Calculated properties

ordered Ta0.5Nb0.5WO4 [Cmm2, orthorhombic] by WC (remark: doubtful: it includes the strain energy of another functional's geometry) -> enthalpy of formation -2.30 eV per atom
molybdenum, (110)-cut slab, ≈9-Å-thick layer by DFT (PBE) -> E_vac − E_F 4.60 eV
CuBrI [P-4m2, tetragonal], substitutional tellurium on the bromine site, 1 out of 8 by rVV10 (remark: doubtful: it includes the strain energy of another functional's geometry) -> ΔE_sub 1.17 eV
TaNb2N3 [Amm2] by DFT (r2SCAN) -> DOS within ~0.4 eV of E_F 0.108 states/eV per atom
NbTiO4(100) [I-4m2, tetragonal], slab thickness = 5.9 Å by revPBE -> DOS within ~0.2 eV of E_F 0.329 states/eV per atom, spin polarization around the Fermi energy 21.02 %, largest local magnetic moment (spin contribution) 0.179 μ_B
CuZnS2 [P3m1] by DFT (PBE) -> cell volume per atom 19.4 Å³/atom
IrRu2Nb [P4/mmm, tetragonal], neutral iridium vacancy defect, 32-atom cell, μ_i = μ_i(pure element) by DFT (PBEsol) -> E_f 3.61 eV
tellurium [Pm-3m, cubic] by DFT (PBEsol) -> K_0 58 GPa; vs measured: Te (P3121): bulk modulus = 23 GPa (298 K)
ordered Sn0.25Ge0.75S0.25Se0.75 [Pm, monoclinic], substitutional gallium on the germanium site (next to 1 S and 2 Se), 1 out of 12 by DFT (r2SCAN) -> theoretical widest DOS gap near the Fermi level E_F 0.381 eV, theoretical energy gap between occupied and unoccupied states 0.381 eV
ordered In0.5Ga0.5AlO3 [Pm, monoclinic] by DFT (PBEsol) -> enthalpy of formation -2.37 eV per atom
NiCu3 [Pm-3m, cubic] by WC -> DOS within ~0.2 eV of E_F 0.524 states/eV per atom
Ga2GeTe [R3m], (11-20) surface, 6.2 Å film by DFT (PBE) (remark: doubtful) -> DOS within ~0.2 eV of E_F 0.122 states/eV per atom
AgNa3I4 [P-43m, cubic] by RPBE -> cell volume per atom 46.4 Å³/atom
ordered YSc3Al0.5In0.5N5 [Pm, monoclinic] by DFT (PBEsol) (remark: doubtful) -> m_e* 0.31 m_0
ordered TlGaSe0.5Te0.25S1.25 [Pm, monoclinic] by hybrid DFT (HSE06) (remark: doubtful: it includes the strain energy of another functional's geometry) -> E_mix (ref. Tl2Ga2SeTe3 and Tl2Ga2SeS3, both Pma2) 7.323 meV atom⁻¹
NiAs-type chromium(II) telluride(10-10), slab thickness = 14.0 Å by DFT (PBE) -> E_vac − E_F 4.48 eV